[MACE-MPA-0 (machine-learned potential)] Rb4ZnPAs in R3m: Hill shear modulus = 5.41 GPa, Young's modulus (Voigt–Reuss–Hill average) = 14.40 GPa, elastic modulus C11 = 23.30 GPa, elastic modulus C12 = 9.89 GPa, elastic modulus C13 = 7.50 GPa, elastic modulus C33 = 32.01 GPa
[PET-OMat-S (machine-learned potential)] NaRb3H4 in Pmmm, no. 47: Hill shear modulus = 7.07 GPa, Young's modulus (Voigt–Reuss–Hill average) = 17.97 GPa, VRH Poisson's ratio = 0.270, longitudinal sound velocity v_l (polycrystalline) = 3.049 km/s, S-wave velocity of the polycrystalline material = 1.710 km/s, θ_D^el = 195.6 K
[MACE-MPA-0 (machine-learned potential)] MgHgSeTe in R3m, no. 160: Hill shear modulus = 13.74 GPa, Young's modulus (Voigt–Reuss–Hill average) = 36.71 GPa, elastic modulus C11 = 61.63 GPa, elastic modulus C12 = 28.23 GPa, elastic modulus C13 = 23.06 GPa, elastic modulus C33 = 62.97 GPa
[PET-OMat-S (machine-learned potential)] Fe2OSe in Cmmm, no. 65: Hill shear modulus = 43.83 GPa, Young's modulus (Voigt–Reuss–Hill average) = 108.4 GPa, VRH Poisson's ratio = 0.236, longitudinal sound velocity v_l (polycrystalline) = 4.833 km/s, S-wave velocity of the polycrystalline material = 2.840 km/s, θ_D^el = 373.6 K
[MACE-MPA-0 (machine-learned potential)] Ti5SiC6 in P31m, no. 157: Hill shear modulus = 82.76 GPa, Young's modulus (Voigt–Reuss–Hill average) = 214.4 GPa, elastic modulus C11 = 283.8 GPa, elastic modulus C12 = 191.5 GPa, elastic modulus C13 = 83.26 GPa, elastic modulus C33 = 300.3 GPa
[DFT (LDA)] Si: Hill shear modulus = 62.92 GPa, Young's modulus (Voigt–Reuss–Hill average) = 154.9 GPa, elastic modulus C11 = 159.8 GPa, elastic modulus C12 = 63.91 GPa, elastic modulus C44 = 75.49 GPa [measured: shear modulus = 66.6 GPa (isotropic aggregate from single-crystal data), Young's modulus = 169 GPa (diamond, 298 K, in the (111) plane), C11 = 165 GPa (cubic, single crystal, 298 K), C12 = 64 GPa (single crystal, 300 K), C44 = 79.2 GPa (cubic, single crystal, 298 K)]
[MACE-MPA-0 (machine-learned potential)] MnNiSe2 in R-3m, no. 166: Hill shear modulus = 27.59 GPa, Young's modulus (Voigt–Reuss–Hill average) = 74.46 GPa, elastic modulus C11 = 123.3 GPa, elastic modulus C12 = 65.87 GPa, elastic modulus C13 = 64.94 GPa, elastic modulus C33 = 105.0 GPa
[SevenNet-0 (machine-learned potential)] CaMgAsBr in Pmm2, no. 25: Hill shear modulus = 10.26 GPa, Young's modulus (Voigt–Reuss–Hill average) = 27.70 GPa, VRH Poisson's ratio = 0.350, longitudinal sound velocity v_l (polycrystalline) = 4.005 km/s, S-wave velocity of the polycrystalline material = 1.925 km/s, θ_D^el = 201.2 K